wolframite-type InNbO4 (110) on chalcopyrite CuBS2 (101), fit 2 by r2SCAN+rVV10 with HSE06 band edges → valence band step from the substrate to the film -2.96 eV, conduction band step from the substrate to the film -0.831 eV
Fm-3m CaS(100) on C2/c Ba2ZnO3(001) by r2SCAN+rVV10 → work of separation per unit area 0.717 J m⁻², shortest film–substrate distance 2.24 Å, interface dipole potential step ΔV 0.808 eV
Sn0.0625Ge0.9375/Ge0.5625Si0.4375 heterostructure, coherently strained to (001)-oriented Si0.75Ge0.25 by HSE06 + spin-orbit coupling → conduction band step from the first layer to the second layer -0.150 eV, valence band step from the second layer to the first layer 0.603 eV, calculated band gap Eg of the first layer 0.401 eV, calculated band gap Eg of the second layer 0.854 eV
BeTe (001) with a Hf overlayer by r2SCAN → γ_int 0.303 J m⁻²
Pm-3m BaSnO3(100) on C2/c V2Se9(110) by r2SCAN+rVV10 with HSE06 band edges → valence band step from the substrate to the film -1.56 eV, conduction band step from the substrate to the film -0.507 eV
bixbyite Lu2O3 (110) covered by cubic GaSb (110) by r2SCAN+rVV10 → work of separation per unit area 0.586 J m⁻², shortest film–substrate distance 1.90 Å, interface dipole potential step ΔV 1.17 eV
cubic VFeSb (110) covered by bct In (101) by r2SCAN+rVV10 → shortest film–substrate distance 2.64 Å, interface dipole potential step ΔV -0.130 eV
fluorite-type PtIn2 (110) covered by orthorhombic BaAg2 (011) by r2SCAN+rVV10 → work of separation per unit area 1.43 J m⁻², shortest film–substrate distance 2.84 Å, CPD -2.18 eV
Im-3m W(110) on P63mc BeO(11-20) by r2SCAN+rVV10 (remark: this method failed a lab check: work of separation) → work of separation per unit area 1.27 J m⁻²
cubic NaCl (100) on tetragonal AgAlS2 (101), fit 2 by r2SCAN+rVV10 with HSE06 band edges → valence band step from the substrate to the film -2.30 eV, conduction band step from the substrate to the film 1.19 eV
face-centered cubic Au (111) covered by hexagonal TiB2 (0001), fit 2 by r2SCAN+rVV10 → work of separation per unit area 4.28 J m⁻², shortest film–substrate distance 2.59 Å, CPD -0.356 eV
cubic CaSe (100) on tetragonal Ba3In2O6 (001) by r2SCAN+rVV10 with HSE06 band edges → valence band step from the substrate to the film 1.95 eV, conduction band step from the substrate to the film 2.68 eV
monoclinic HfO2 (11-1) on monoclinic BiO2 (11-1) by r2SCAN+rVV10 with HSE06 band edges → valence band step from the substrate to the film -0.0350 eV, conduction band step from the substrate to the film 3.32 eV
tetragonal YPO4 (110) on zircon-type HfSiO4 (110), fit 2 by r2SCAN+rVV10 with HSE06 band edges → valence band step from the substrate to the film -0.192 eV, conduction band step from the substrate to the film 0.388 eV
BeTe (001) with a NiSb overlayer by r2SCAN → γ_int 0.882 J m⁻²
I-42d ZnCN2(110) on Fd-3m Si(111) by r2SCAN+rVV10 with HSE06 band edges → valence band step from the substrate to the film -2.44 eV, conduction band step from the substrate to the film 1.37 eV
cubic RbCl (100) on tetragonal Rb2CaH4 (001) by r2SCAN+rVV10 with HSE06 band edges → valence band step from the substrate to the film -1.63 eV, conduction band step from the substrate to the film 0.239 eV
cubic pyrochlore Ca2Nb2O7 (110) covered by cubic BaF2 (110) by r2SCAN+rVV10 → work of separation per unit area 0.530 J m⁻², shortest film–substrate distance 2.04 Å, interface dipole potential step ΔV -0.976 eV
face-centered cubic Rh (111) covered by hexagonal WC (11-20), fit 4 by r2SCAN+rVV10 → work of separation per unit area 5.12 J m⁻², shortest film–substrate distance 1.99 Å, CPD -0.516 eV
zincblende MgS by DD-r2SCANH → DD-r2SCANH minimum direct gap minus fundamental gap 0.00 eV
Cmcm Nb2B3(010) on P21/c HfO2(11-1) by r2SCAN+rVV10 (remark: this method failed a lab check: work of separation) → work of separation per unit area 2.16 J m⁻²
orthorhombic Hf3AlN (010) covered by rutile-type RuO2 (100) by r2SCAN+rVV10 → work of separation per unit area 7.19 J m⁻², shortest film–substrate distance 2.00 Å, CPD 1.46 eV
In0.125Ga0.875As0.625Sb0.375/Al0.4375Ga0.5625As0.3125Sb0.6875 heterostructure, coherently strained to (001)-oriented InP by HSE06 + spin-orbit coupling → conduction band step from the first layer to the second layer 0.664 eV, valence band step from the second layer to the first layer -0.0413 eV, calculated band gap Eg of the first layer 0.596 eV, calculated band gap Eg of the second layer 1.22 eV
hexagonal Si3N4 (10-10) covered by cubic Co2MnSi (110) by r2SCAN+rVV10 → shortest film–substrate distance 2.06 Å, interface dipole potential step ΔV -0.687 eV